With r2SCAN meta-GGA, we obtain for the recoil ejection of I from the surface of Si(111) with an on-top H monolayer (one per top Si) in which I replaces H at an areal density of 7.8 nm⁻² (outermost I atom with 1 I-Si bond to the surface, recoil along the outward surface normal, 1.15 nm² cell, 0 K) (remark: on a coarse k-mesh that may miss the band edges) a calculated band gap of the slab (before the kick) of 0.83 eV.
With r2SCAN meta-GGA, we obtain for the recoil ejection of O from the surface of reconstructed bare β-Ga2O3(010) (kick 50° from the outward normal at a random open azimuth to the outermost O, which has 2 O-Ga bonds to the surface, 1.37 nm² cell at 0 K) (remark: on a coarse k-mesh that may miss the band edges) a calculated band gap of the slab (before the kick) of 1.99 eV.